At the HSE06 level, CdSbP (R3m) shows a DOS within ~0.4 eV of EF of 0.324 states/eV per atom. At the HSE06 level, molybdenum monoarsenide (I4₁md) shows an incompressibility of 213 GPa. At the PBEsol+DMFT level, Co₂HfSiGe (I4mm) (m/n superlattice, m = 3, n = 3) shows a largest long-lived d-shell local moment in the paramagnetic state of 0.160 μ_B, a largest instantaneous d-shell magnetic moment of 1.381 μ_B and a quasi-particle mass in units of the bare band mass of 1.276. According to HSE06, Sc₂IrNi intermetallic (Fm3̄m) has a DOS within ~0.4 eV of EF of 0.429 states/eV per atom. According to r2SCAN, RuIrNi₄Al₂C (P4/mmm) (m/n superlattice, m = 2, n = 2) has a DOS within ~0.4 eV of EF of 0.609 states/eV per atom. According to LAK, lithium niobate-type zinc metagermanate has a ΔHf of -1.80 eV/atom. According to PET-OMAD-S (machine-learned potential), Ti₆HfAl intermetallic (P6̄m2) (m/n superlattice, m = 1, n = 1) has an incompressibility of 106 GPa. At the r²SCAN-L level, HfZrNi₂Au₂Al₂ (P3m1) (m/n superlattice, m = 1, n = 1) (remark: doubtful: it includes the strain energy of another functional's geometry) shows a ΔHf of -0.56 eV/atom. According to HSE06, B8 aluminum arsenide has a DOS within ~0.4 eV of EF of 0.167 states/eV per atom. According to OFR2, niobium aluminum antimonide (Nb₆AlSb) (Pm3̄) (m/n superlattice, m = 1, n = 1) has a ΔHf of -0.26 eV/atom. According to PET-OMat-S (machine-learned potential), Nb₂CoIrNi₈ intermetallic (Pmn2₁) (m/n superlattice, m = 2, n = 2) has a ΔHf of -0.19 eV/atom. At the LDA level, a free-standing 2D crystal of HfSSe (2L, θ = 180°, Se atop S) (remark: doubtful) shows an electron affinity (EA) of 5.34 eV. According to TM, MgLaGa₄ intermetallic (F4̄3m) has a DOS within ~0.4 eV of EF of 0.696 states/eV per atom. According to HSE06, NaLiPbGeBr₆ (R3) has a ΔHf of -1.18 eV/atom. According to optPBE-vdW, ZrI₂Cl (Ama2) (remark: doubtful) has a DOS within ~0.4 eV of EF of 0.630 states/eV per atom. At the PBEsol level, Co₈NiPd intermetallic (Pmmn) (m/n superlattice, m = 2, n = 2) shows a mean interatomic distance between palladium and its 12 nearest neighbouring atoms of 2.576 Å.